Crystal & Symmetry & Case & Functional & Remark & Result & experimental value \\
\hline
MnO3Zr & R-3 & - & r²SCAN+U & - & incompressibility 156 GPa & - \\
As3Sr2Zn2 & C2/m & - & an optimally tuned hybrid with spin-orbit coupling & - & calculated bandgap energy 0.69 eV & - \\
TbMn4Si2 & Cmmm & - & r2SCAN & - & shear modulus μ 80 GPa; modulus of elasticity in tension 189 GPa & - \\
Au5K3Pb & Imma & (011) slab & r2SCAN & - & E_surf 0.50 J m-2 & - \\
Al2HfZn & P4/mmm & (111) slab & RPBE & on (111), C next to Al, O to Al and Hf & E_ads(dissociated CO2, adjacent fragments, RPBE) -1.01 eV & - \\
ClMoS & F-43m & - & G0W0 with spin-orbit coupling & - & calculated bandgap energy 1.78 eV & - \\
MgN3Ta2 & P6_3/mcm & P in dilute solid solution & r2SCAN & - & enthalpy of solution of P substituting for N 1.82 eV; enthalpy of solution of P substituting for N at the solubility limit 3.56 eV; P_N defect relaxation volume ΔV_rel 11.7 Å^3 & - \\
As8Pr3Th5 & R-3m & - & r2SCAN & 4f moments left out & magnetization M 0.00 Bohr magnetons per atom & - \\
As3Ge2Mg2P & C2 & Ga interstitial & the study of a defect (r²SCAN, against HSE06's band edges) & - & E_f(defect) at EF = (EV + EC)/2 for the most favorable chemical potentials 2.89 eV; interstitial formation energy at mid-gap (elemental reference) 2.03 eV & - \\
N2S4 & P4_2nm & - & r²SCAN+rVV10 & - & calculated density 2.23 g cm⁻³; E_hull (compound itself excluded from the hull) 439 meV atom⁻¹; cohesive energy 3.23 eV per atom & N2S4 (phase not stated): density 2.21 g/cm³ \\
CaGe6Rh4 & I-42m & - & r2SCAN & - & incompressibility 139 GPa & - \\
N2O3Zr3 & Cmcm & start: r²SCAN & G0W0@r²SCAN & - & smallest direct quasiparticle gap from G0W0 on top of r2SCAN 4.53 eV; r2SCAN-based G0W0 direct–fundamental gap difference 0.18 eV & - \\
As2Te3 & P21/m & - & r²SCAN+D3 & - & energy of exfoliation 21.8 meV/Å^2 & - \\
Nb5S4 & I4/m & (130) slab & r²SCAN+rVV10 & - & workfunction 3.84 eV & - \\
B4Nb2Ta & Immm & (112) slab & r2SCAN & on (112), with the saddle 0.44 eV below the gas & dissociative adsorption barrier of gas-phase H2O (r2SCAN) 0.00 eV & - \\
Ba2P3Pd3 & Immm & - & r2SCAN & - & ΔEf -0.94 eV per atom & - \\